Calculated properties

- orthorhombic CuAu (Pmma): N12 electronic DOS in a window of about ±0.2 eV centered on the Fermi energy 0.275 states/eV per atom, mean magnitude of the group velocity on the Fermi surface 10.63 10⁵ m/s
- monoclinic PbSi5 (C2/m), (001) biaxial strain, ε = +1.2%: DFT (r2SCAN) a 17.83 Å, unit cell dimension b 4.045 Å, lattice constant c 7.970 Å, crystal density 4.128 g/cc, average nearest-neighbor distance 2.406 Å, shortest Pb–neighbor distance in the first coordination shell 2.629 Å
- CaAuCd3 (I4mm): DFT (r2SCAN) calculated bandgap 0.00 eV
- monoclinic Sc3Se2S2 (C2/m), (001) biaxial strain, ε = +3%: DFT (r2SCAN) frequency of the lowest Γ-point optical mode (negative values denote imaginary frequencies) 100.6 cm^-1